1. chalcopyrite ZnSiP2 (I-42d, tetragonal): PBEsol, with HSE06's band energies weighted hole mobility μw,h 130 cm2/V·s, basal-plane hole mobility (tetragonal, trigonal or hexagonal crystal) 340 cm2/V·s